Simulation summary

Q: What does r²SCAN give for MgBePo2 (P-4m2) (remark: doubtful: the cell and its end members may not have kept one structure)?
A: The enthalpy of mixing ΔH_mix from the F-43m end members BePo and MgPo is 59.38 meV atom⁻¹.